Calculated properties

In experiments on unstrained VB (Cmcm), the band gap is 0 eV (metallic, no gap).
Task: estimate the GGA-PBEsol result for VB [Cmcm] (cell parameters taken from TiB).
Answer: calculated band gap 0.00 eV